Computed values

crystal & space group & method & result \\
\hline
Rb2CdI2Cl2 & I4/mmm & r2SCAN shifted to the HSE06 gap+SOC & ordinary index n$_o$ at 589 nm (E ⊥ c) 1.84; refractive index for 589 nm light polarised parallel to the c-axis 1.95 \\
rhombohedral La$_2$MgNiO$_6$ (lanthanum magnesium nickel oxide) & #148 & r2SCAN+U shifted to the HSE06 gap & ordinary index n$_o$ at 589 nm (E ⊥ c) 2.53; refractive index for 589 nm light polarised parallel to the c-axis 2.49 \\
orthorhombic Er(SeO$_3$)Cl & #62 & r2SCAN shifted to the HSE06 gap & n (E ∥ a, λ = 589 nm) 1.77; refractive index n along [010] at λ = 589 nm 1.81; refractive index for 589 nm light polarised parallel to the c-axis 1.87 \\
hexagonal ErTmH$_2$I$_4$ & #187 & r2SCAN+rVV10 shifted to the HSE06 gap & ordinary index n$_o$ at 589 nm (E ⊥ c) 2.43; refractive index for 589 nm light polarised parallel to the c-axis 2.39 \\
monoclinic YSF & #12 & r2SCAN shifted to the HSE06 gap & refractive index n along [010] at λ = 589 nm 2.07; 589 nm index of refraction with vibration direction nearly normal to (001) 2.10; real part of the refractive index at 589 nm with the electric field 6° off the a axis 2.25 \\
orthorhombic SiAs & #36 & r2SCAN+rVV10 shifted to the HSE06 gap & n (E ∥ a, λ = 589 nm) 3.62; refractive index n along [010] at λ = 589 nm 3.55; refractive index for 589 nm light polarised parallel to the c-axis 3.41 \\
monoclinic Cs$_2$Pb$_2$SeS$_2$ & #12 & r2SCAN+rVV10 shifted to the HSE06 gap & n (λ = 589 nm, E at 10° to c) 2.68; refractive index n along [010] at λ = 589 nm 2.94; real part of the refractive index at 589 nm with the electric field 21° off the a axis 3.48 \\
monoclinic Zn$_3$Ni$_4$Sb$_2$O$_{12}$ & #15 & r2SCAN+U shifted to the HSE06 gap & n (λ = 589 nm, E at 32° to c) 2.01; refractive index n along [010] at λ = 589 nm 2.03; real part of the refractive index at 589 nm with the electric field 50° off the a axis 2.05 \\
trigonal CsFeIO$_6$ & #149 & r2SCAN shifted to the HSE06 gap & ordinary index n$_o$ at 589 nm (E ⊥ c) 1.91; refractive index for 589 nm light polarised parallel to the c-axis 1.90 \\
LiErSe2 & R-3m & r2SCAN shifted to the HSE06 gap & ordinary index n$_o$ at 589 nm (E ⊥ c) 2.65; refractive index for 589 nm light polarised parallel to the c-axis 2.50 \\
monoclinic K$_3$BP$_2$ & #15 & r2SCAN+rVV10 shifted to the HSE06 gap & refractive index n along [010] at λ = 589 nm 2.01; n (λ = 589 nm, E at 50° to c) 2.01; real part of the refractive index at 589 nm with the electric field 29° off the a axis 2.98 \\
monoclinic NaLiFe$_2$Si$_4$O$_{12}$ & #5 & r2SCAN+U shifted to the HSE06 gap & refractive index at 589 nm normal to the ab plane 1.76; refractive index n along [010] at λ = 589 nm 1.78; n (E ∥ a, λ = 589 nm) 1.80 \\
monoclinic RbVO$_2$(SeO$_4$)·3H$_2$O & #4 & r2SCAN shifted to the HSE06 gap & n (E ∥ a, λ = 589 nm) 1.66; refractive index n along [010] at λ = 589 nm 1.71; refractive index at 589 nm normal to the ab plane 1.79 \\
trigonal KLiTeI$_6$ & #149 & r2SCAN shifted to the HSE06 gap+SOC & ordinary index n$_o$ at 589 nm (E ⊥ c) 3.48; refractive index for 589 nm light polarised parallel to the c-axis 3.07 \\
LaTiO2N & P1 & r2SCAN shifted to the HSE06 gap & 589 nm index of refraction with vibration direction nearly normal to (001) 2.86; refractive index at 589 nm for light polarized at 25° to b 3.13; real part of the refractive index at 589 nm with the electric field 26° off the a axis 3.24 \\
tetragonal Rb$_2$MnCl$_4$F$_2$ & #139 & r2SCAN+U+rVV10 shifted to the HSE06 gap & ordinary index n$_o$ at 589 nm (E ⊥ c) 2.12; refractive index for 589 nm light polarised parallel to the c-axis 1.69 \\